Calculated properties

At the r2SCAN+U+rVV10 level, the (011) surface of Ni(NO₃)₂ (nickel dinitrate) (space group P1̄, #2) shows a surface energy γ of 0.42 J/m².
According to DFT-r2SCAN, Ag₂₀Ge₁₀OS₂₀(100) surface (space group P1̄, #2) (remark: may be polar) has a surface energy γ of 0.46 J/m².
According to DFT-r2SCAN, the (0001) surface of ZrTaPd6 (space group P63/mmc) has a surface energy γ of 1.72 J/m².
At the r2SCAN+rVV10 level, the (302) surface of BaO₂ (barium peroxide) (space group Pa3̄, #205) (remark: perhaps lowered by a distortion) shows a surface energy γ of 0.36 J/m².